Computed values

compound; space group; case; functional; remark; result
Ta(CH3NCH2) adsorbed on N-terminated ε-TaN(10-11); -; -; rev-vdW-DF2; this method missed its lab check; formation energy (against Ta(s), CH4(g), NH3(g) and H2(g)) 1.14 eV
the aqueous equilibrium [SbCl5(H2O)] + Cl⁻ ⇌ [SbCl6]⁻ + H2O; -; -; PBE0-D3(BJ)/SMD//B3LYP-D4 with no outer waters; "the same calculation in ωB97M-V/SMD missed its lab check; the method's mean absolute error on like measurements is 8.8 log units"; log10 of the binding constant at 25 °C 15.5
supported Mo cluster (4 atoms) on clean TiO₂(110) in the rutile structure; -; best structure from the search, no reaction with the substrate; HSE06+D3(BJ)//r²SCAN+rVV10; "the same calculation in r2SCAN+rVV10 missed its lab check; the program warned about an electronic state; depends on the slab's thickness"; "binding energy per atom against isolated adatoms (positive if bound) 1.31 eV; binding energy per atom against free atoms (positive if bound) 3.54 eV; energy to split into adsorbed clusters of 2 and 2 atoms 1.63 eV"
cubic AlRh; Pm3̄m; substitutional Sc on the Rh sublattice at an anti-phase boundary on (110), displacement vector 1/2[11̄1], after lateral displacement from the ideal structure; r2SCAN meta-GGA; -; "Bader charge of Sc (on the site nearest the fault plane) 1.45 e; distance from Sc to its nearest atom (on the site nearest the fault plane) 2.721 Å; Bader charge of Sc (far from the fault) 1.36 e; distance from Sc to its nearest atom (far from the fault) 2.71 Å; relaxation volume (far from the fault) 9.7 Å³"
amorphous Ga-Zn oxide (Ga:Zn = 2:1); -; Ga atom (bonded to 4 O at 1.81 to 1.87 Å), defect-free, quenched sample 2; LAK on r²SCAN geometries; "such values missed their lab check; a learned potential made the glass"; quadrupole coupling C_Q of ⁷¹Ga 16.0 MHz
SiCl₄ adsorbed on the clean InP(110) surface; -; coverage 0.68 per nm², reacted: split into SiCl3 (on P) and Cl (on In), 1 Si-Cl bond opened; rev-vdW-DF2//r²SCAN+rVV10; "the same calculation in r2SCAN+rVV10 missed its lab check; other products may be lower"; reactive adsorption energy from the gas (negative if exothermic) -1.33 eV
unsupported (110) nanosheet comprising 6 cationic layers of t-Hf₀.₅Zr₀.₅O₂ (P42/nmc); -; cations ordered in alternating Hf and Zr planes, 1 HCl added to each face of the 26 Å² surface cell, Miller indices for a 3.6 × 3.6 × 5.2 Å cell; r²SCAN+rVV10; "not checked against measurements; it may have no barrier to the lower form; only metastable"; "mean bond length in cation layer 1 (counted from the surface, mean of both faces) 2.147 Å; mean bond length in cation layer 2 (counted from the surface, mean of both faces) 2.123 Å; mean bond length in cation layer 3 (counted from the surface, mean of both faces) 2.151 Å"
clean (100) surface of TiN; -; reaction HfCp(NMe2)3 → Hf(C5H5)(NMe2)2* + NMe2* (dissociative adsorption), periodic surface cell, 1.16 nm²; r²SCAN+rVV10; "not checked against measurements; its electronic state is in doubt"; "adsorption energy before reaction (negative if bound) -2.13 eV; reaction energy (from the separated reactants to the product) -2.75 eV"